Simulation summary

When orthorhombic TaNbMoP$_3$(010) (Amm2) (6.5 Å film) is calculated with r2SCAN+SOC (remark: doubtful: the cells may differ in a second way, such as a distortion that only some of them made, so their differences needn't come from the stated change), the work function φ is 4.31 eV.
When tetragonal Nb$_2$Au(100) (P4/nmm) (5.0 Å film) is calculated with DFT-HSE06, the work function φ is 3.76 eV.
We ran DFT-r2SCAN on rhombohedral Si$_4$C(11$\bar{2}$0) (R$\bar{3}$m) (3.5 Å film) (remark: doubtful) and found that its work function φ is 4.73 eV.
We ran DFT-r2SCAN on tetragonal Sc$_3$BC$_3$(110) (P4/mmm) (7.0 Å film) and found that its work function φ is 3.66 eV.
We ran DFT-r2SCAN on tetragonal EuGa$_4$(100) (I4/mmm) (6.5 Å film) and found that its work function φ is 4.06 eV.
When tetragonal CaLaCo$_4$P$_4$(101) (P4/mmm) (14.2 Å film) is calculated with rMS-RPBEl, the work function φ is 4.35 eV.
We ran DFT-HSE06 on the (010) surface of Mn2TiS4 (C2/m) (8.2 Å film) (remark: doubtful) and found that its work function φ is 5.32 eV.
When the (110) surface of CaYRh2 (P4/mmm) (9.5 Å film) is calculated with DFT (LDA), the work function φ is 3.03 eV.
When monoclinic Au$_2$Cu$_8$Si(100) (C2/m) (19.0 Å film) is calculated with DFT-PBEsol, the work function φ is 4.75 eV.
When a (11$\bar{2}$0)-oriented film of TiZnGa (about 8 Å thick, with In for the outermost Ga) is calculated with vdW-DF2, the work function φ is 4.75 eV.
When tetragonal TiNb$_4$Ge$_3$(101) (I4/mcm) (9.0 Å film) is calculated with DFT-HSE06, the work function φ is 4.12 eV.
When tetragonal SrRhPdP$_2$(100) (I$\bar{4}$m2) (8.3 Å film) is calculated with r2SCAN+rVV10, the work function φ is 3.74 eV.